DFT results

Crystal & Space group & System & Method & Remark & Result \\
\hline
La$_{2}$Pt$_{4}$NiGa$_{3}$ & C222 & point defect Si$_{\mathrm{Ga}}$ (5-fold site), 1/9 substitution & r²SCAN & - & cell length a 5.905 angstrom; unit-cell parameter b 5.879 angstrom; c-axis lattice parameter 10.84 angstrom; mean distance between the dopant and its 5 nearest neighbours 2.406 angstrom; atomic volume change ΔΩ/Ω$_{0}$ -0.573 % \\
AgCu(11$\bar{2}$0) & R$\bar{3}$m & 6.9 Å thick film & PET-MAD-S 1.6 (machine-learned potential) & - & surface energy per unit area 1.26 J m⁻² \\
Mg$_{2}$Sc$_{2}$Ir$_{4}$B(101) & I4/mmm & 18.7 Å thick film & GAM & - & work function 3.90 eV \\
Ca$_{2}$Pd$_{3}$(110) & Cmce & 7.0 Å thick film & PET-OMat-S (machine-learned potential) & - & surface energy per unit area 0.99 J m⁻² \\
CaMg$_{2}$P$_{2}$O$_{8}$(10$\bar{1}$1) & P$\bar{3}$ & 7.7 Å thick film & HISS & - & ionization potential 8.45 eV \\
YbCdGe & P31m & point defect Yb$_{\mathrm{Cd}}$[0], relative to the pure elements, supercell of 27 atoms & OFR2 & doubtful: it includes the strain energy of another functional's geometry & E$_{form}$ -0.35 eV \\
Cs$_{4}$ZnCdSb$_{2}$H$_{2}$ & Pm & - & AM05 & - & heat of formation -0.40 eV/atom \\
NbW$_{2}$Ta & Immm & - & HISS & - & calculated E$_{g}$ 0.00 eV \\